| Crystal | Symmetry | Functional | Result |
|---|---|---|---|
| Ba2Cu(AsO4)2 | C2/m | r²SCAN+U | net magnetization 0.00 Bohr magnetons per atom |
| La3ScNi4 | Pmm2 | DFT (r2SCAN) | E_f -0.28 eV per atom |